* the reaction Ir(cod)Cp(g) + 2 chd(g) → Ir(s) + 3 C6H6(g) + 7/2 C2H2(g) + 4 H2(g), chd: 1,3-cyclohexadiene, cod: 1,5-cyclooctadiene: RPBE//rev-vdW-DF2 (remark: this method missed its lab check, putting depositions too far uphill) ZPE-uncorrected reaction energy (electronic energies only) 6.17 eV, ΔG at 200 °C with each gas at 1 bar -0.25 eV, ΔG at 300 °C with each gas at 1 bar -1.34 eV, ΔG at 400 °C with each gas at 1 bar -2.45 eV
* a regular Si-O bond near the interface of SiO2 on Si(001), 0.7 Å into the amorphous SiO2 from interface 1, total charge 0, reaction: among the atoms of Si-O + HF, a step that breaks F-H and forms Si-F and O-H: r²SCAN (remark: one path at one site in one model; the reactants have a lower arrangement; not checked against measurements) relative energy of the initial state (zero: separated neutral site and HF gas molecule) -0.05 eV
* Ge–O bond cleavage of the Ge(GeH₃)₃–OGeH₃ cluster (native GeOx model) by HCl in water, 3 extra explicit H2O, [preassociated etchant] = 1 M, associative mechanism: ωB97M-V/SMD//B3LYP-D4 (remark: this method missed its lab check) electronic energy of the reactant complex relative to the isolated reactants -51.7 kJ/mol, electronic energy of the intermediate (IM, adduct) relative to the separated-reactant asymptote -70.1 kJ/mol, ΔE_elec of the product complex vs. separated reactants -73.5 kJ/mol
* aminated monoclinic-phase HfO₂(001) surface with 3.8 nm⁻² bridging NH₂ plus 3.8 nm⁻² bridging OH, band of the Hf-O stretch of O bonded to Hf and Mo (mixed with the antisymmetric Hf-N stretch of NH bonded to two Hf and Mo; the higher in wavenumber of 2 such; one mode per cell) at the reacting site after the step N-H* + MoO2Cl2 → N-MoO2Cl* + HCl, 1.1 nm² supercell: rev-vdW-DF2 (remark: not checked against measurements; the product may have lower forms; less sure, as it couples to atoms that were held) I_IR per cell (E ⊥ surface) 0.0 km/mol
* interstitial hydrogen in amorphous indium gallium oxide (In:Ga = 1:2), sample mean: HSE06 + transition-state theory with r2SCAN prefactors (remark: a learned potential made the glass; the activation energy is too high, to judge by measurements) log10 defect diffusivity (cm²/s), 100 °C, E_F at conduction band minimum, trapping at q = -1 -18.9, log10 defect diffusivity (cm²/s), 200 °C, E_F at conduction band minimum, trapping at q = -1 -15.2
* 2-atom In cluster adsorbed on Si(111) whose top Si atoms each carry one CH₃, most stable of the structures adsorbed flat: r2SCAN+rVV10 shortest intracluster In–In distance 3.02 Å, minimum distance to surface H atoms 2.88 Å, net Bader charge of the cluster 0.05 e, sum of the Hirshfeld spin moments of the cluster atoms 1.8 μ_B, E_adh (vs. isolated cluster at its as-adsorbed geometry, positive if bound) 0.46 eV
* α-cristobalite SiO₂(101) surface with 4.9 single silanol groups per nm², band of the Si-O stretch of O bonded to Al and Si (mixed with the Al-O stretch of O bonded to Al and Si; one mode per cell) at the reacting site before the step Al-O-H* + Hf(NMe2)4 → Al-O-Hf(NMe2)3* + HNMe2 (earlier: AlMe3 monomer binds at O-H and loses Me as CH4, then H2O replaces the grafted group's Me with OH, releasing CH4 (twice)), 1.6 nm² supercell: rev-vdW-DF2 (remark: such values missed their lab check in r2SCAN+rVV10) ω_harm 1080 cm^-1
* Ga2O3 (R-3c), corundum-type structure, in shear on (0001) along [2-1-10], other stresses relaxed: RPBE (remark: not checked against measurements) engineering shear strain at peak shear stress 13.2 %
* rutile SnO₂ (P4₂/mnm), substitutional Os on the Sn site (OsSn), most stable geometry for each charge state: r²SCAN (remark: not checked against measurements) transition level ε(+1/0) measured from the VBM 1.45 eV, rate of change with pressure of E_T − E_V for the (+1/0) level 7 meV/GPa, pressure coefficient of E_C − ε(+1/0) 46 meV/GPa
* (K,Ta)-substituted perovskite CaTiO₃ with 1 K_Ca and 1 Ta_Ti in a 8-f.u. cell, P1, one SQS, σ_ij = 0, pseudocubic frame with a ≤ b ≤ c: PBEsol on r2SCAN+rVV10 geometries (remark: not checked against measurements) site-averaged aa component of the Ca Born effective charge tensor 2.44 e, average Z*_bb(Ca) 2.43 e, site-averaged BEC of Ca along c 2.50 e, site-averaged aa component of the K Born effective charge tensor 1.15 e, average Z*_bb(K) 1.21 e, site-averaged BEC of K along c 1.09 e
* hydroxylated wurtzite ZnO(0001), with 5.6 bridging OH per nm², O atom (in HO2; bonded to O, and to Zn of the surface; accepting an H bond from O) of reacted H2O2 (split into HO2 (on Zn) and H (on O)), coverage 0.92 per nm²: PBEsol ΔSCF on r2SCAN+rVV10 geometries (remark: not checked against measurements; the slab has an unscreened polarization field; other products may be lower; less sure, as electrons probably drifted into a level that the hole pulls down) O 1s BE shift (ref. O bound to H and O in H₂O₂ gas) -6.14 eV
* Hf transport along the Σ11 (113)/[11̄0] symmetric tilt grain boundary in face-centred cubic Rh: GGA-PBEsol (remark: the same calculation in r2SCAN missed its lab check) Hf_Rh–V_Rh pair migration barrier along [11̄0] 1.58 eV, Hf_Rh–V_Rh pair migration barrier along [332̄] 2.45 eV